First-principles data

Ni2RhLu3 (space group P4/mmm) / vdW-DF-cx / electronic DOS in a window of about ±0.4 eV centered on the Fermi energy 0.595 states/eV per atom
Ga3NPAs (space group Cm) / PBEsol / electronic DOS in a window of about ±0.4 eV centered on the Fermi energy 0.034 states/eV per atom
ordered TiMoSe2.5Te1.5 (space group P3m1), biaxial ε∥ = +2%, (0001) plane / rVV10 / electronic DOS in a window of about ±0.4 eV centered on the Fermi energy 0.412 states/eV per atom / strain energy Es 7.164 meV atom⁻¹ / mean in-plane stress (negative in compression) 2.491 GPa
Ir3Ru3Cr2 (space group Fmmm) / PBEsol+SOC / electronic DOS in a window of about ±0.4 eV centered on the Fermi energy 1.014 states/eV per atom / largest atomic spin magnetic moment 1.277 μB / magnitude of the largest atomic orbital magnetic moment 0.031 μB
Pb4Al4Sc3Y (space group Cm) / LDA / electronic DOS in a window of about ±0.4 eV centered on the Fermi energy 0.464 states/eV per atom
ordered Ba0.5Ca0.5CuAs0.5P0.5 (space group C2/m) / r²SCAN+SOC / electronic DOS in a window of about ±0.4 eV centered on the Fermi energy 0.146 states/eV per atom
hexagonal NbB2 / r2SCAN / electronic DOS in a window of about ±0.4 eV centered on the Fermi energy 0.335 states/eV per atom / directionally averaged bare plasma frequency 8.624 eV / free-carrier plasma energy in the ab plane 8.488 eV / c-axis unscreened plasma energy 8.889 eV / (ρλ)_avg over directions 6.038 10⁻¹⁶ Ω m² / ab-plane ρ × λ 6.138 10⁻¹⁶ Ω m²
Bi3Ga4Sb (space group P-43m) / PBEsol / electronic DOS in a window of about ±0.4 eV centered on the Fermi energy 0.097 states/eV per atom / Hill shear modulus 22.86 GPa / E_VRH 58.49 GPa / max. Γ phonon freq. (computed cell) 195.2 cm-1 / energy of mixing ΔE_mix (reference states: GaSb and GaBi, both in space group F-43m) 5.239 meV atom⁻¹ / Poisson's ratio (Voigt–Reuss–Hill average) 0.279
BaSrCuO2Se (space group I4/mmm), +1% biaxial strain in the (001) plane / HSE06 / electronic DOS in a window of about ±0.4 eV centered on the Fermi energy 0.247 states/eV per atom / strain energy Es 2.422 meV atom⁻¹ / mean in-plane stress (negative in compression) 1.983 GPa
Pb3ZrLa4O4 (space group I4mm) / PBEsol / electronic DOS in a window of about ±0.4 eV centered on the Fermi energy 0.443 states/eV per atom
BiSn3Al2Au4Sb2 (space group I-42m) / LDA / electronic DOS in a window of about ±0.4 eV centered on the Fermi energy 0.385 states/eV per atom
Ti2ZrHf3N6 (space group P-6m2) / HSE06 / electronic DOS in a window of about ±0.4 eV centered on the Fermi energy 0.216 states/eV per atom
Ni3Ta (space group Fmmm) / HISS / electronic DOS in a window of about ±0.4 eV centered on the Fermi energy 0.234 states/eV per atom
Al2PtNb (space group Cmmm) / AM05 / electronic DOS in a window of about ±0.4 eV centered on the Fermi energy 0.450 states/eV per atom
AlY3O (space group Pm-3m) / r2SCAN / electronic DOS in a window of about ±0.4 eV centered on the Fermi energy 0.584 states/eV per atom
ordered RuRh2In2.5Ga0.5 (space group I4mm), ε_[110] = +3%, uniaxial / r²SCAN+rVV10 / electronic DOS in a window of about ±0.4 eV centered on the Fermi energy 0.390 states/eV per atom / strain energy Es 6.606 meV atom⁻¹ / applied uniaxial stress (σ > 0 for tension) 4.285 GPa
MoW2Ru9 (space group P-3m1) / SCAN / electronic DOS in a window of about ±0.4 eV centered on the Fermi energy 0.852 states/eV per atom
ordered WSi0.75Ge1.25 (space group Imm2), at 15 gigapascals / r²SCAN+SOC / electronic DOS in a window of about ±0.4 eV centered on the Fermi energy 0.150 states/eV per atom
Ba2MgCdGa6 (space group C222) / PBEsol / electronic DOS in a window of about ±0.4 eV centered on the Fermi energy 0.351 states/eV per atom / Hill shear modulus 31.71 GPa / E_VRH 78.46 GPa / max. Γ phonon freq. (computed cell) 239.6 cm-1 / energy of mixing ΔE_mix (reference states: BaMgGa3 and BaCdGa3, both in space group I-4m2) 1.341 meV atom⁻¹ / Poisson's ratio (Voigt–Reuss–Hill average) 0.237
Zn4Au2Pt3Rh3 (space group I4/mmm), ε_[001] = -0.8%, uniaxial / r2SCAN / electronic DOS in a window of about ±0.4 eV centered on the Fermi energy 0.632 states/eV per atom / strain energy Es 0.210 meV atom⁻¹ / applied uniaxial stress (σ > 0 for tension) -0.432 GPa
NiPt2Hf (space group P4/mmm) / WC / electronic DOS in a window of about ±0.4 eV centered on the Fermi energy 0.286 states/eV per atom
ordered MoGe0.25Si1.75 (space group Pmm2) / SCAN / electronic DOS in a window of about ±0.4 eV centered on the Fermi energy 0.097 states/eV per atom
Bi3Ga3Cd3SeS2 (space group Cm) / LDA / electronic DOS in a window of about ±0.4 eV centered on the Fermi energy 0.067 states/eV per atom
rhombohedral perovskite NiPrO3 / PBEsol+U (remark: doubtful: the run may have ended in a false, metastable or unconverged electronic or spin state) / electronic DOS in a window of about ±0.4 eV centered on the Fermi energy 0.610 states/eV per atom / spin polarization P close to the Fermi level 99.99 % / largest atomic spin magnetic moment 1.557 μB
N2Te3O2 (space group C2/c) / r²SCAN+D3(BJ) (remark: doubtful) / electronic DOS in a window of about ±0.4 eV centered on the Fermi energy 0.155 states/eV per atom
ZnSc2Mg2 (space group I4/mmm) / optB86b-vdW / electronic DOS in a window of about ±0.4 eV centered on the Fermi energy 0.894 states/eV per atom
AlAg3B8 (space group P6/mmm) / r²SCAN+rVV10 / electronic DOS in a window of about ±0.4 eV centered on the Fermi energy 0.216 states/eV per atom
Ag4Se3 (space group I41/amd) / r²SCAN+D3(BJ) / electronic DOS in a window of about ±0.4 eV centered on the Fermi energy 0.350 states/eV per atom
Rh4PtIr3 (space group R-3m) / r2SCAN / electronic DOS in a window of about ±0.4 eV centered on the Fermi energy 1.245 states/eV per atom / max. Γ phonon freq. (computed cell) 240.2 cm-1 / energy of mixing ΔE_mix (reference states: IrRh and PtRh, both in space group R-3m) 22.86 meV atom⁻¹
Nb3Mo (space group C2/m) / PBEsol / electronic DOS in a window of about ±0.4 eV centered on the Fermi energy 1.003 states/eV per atom / max. Γ phonon freq. (computed cell) 241.0 cm-1
Ru6CrTi (space group P4/mmm) / PBEsol / electronic DOS in a window of about ±0.4 eV centered on the Fermi energy 1.092 states/eV per atom / Hill shear modulus 146.0 GPa / E_VRH 375.1 GPa / single-crystal elastic constant C11 500.8 GPa / single-crystal elastic constant C12 138.4 GPa / single-crystal elastic constant C13 224.8 GPa
Al6Ga3ZrHf2 (space group Fmmm) / MS2 / electronic DOS in a window of about ±0.4 eV centered on the Fermi energy 0.313 states/eV per atom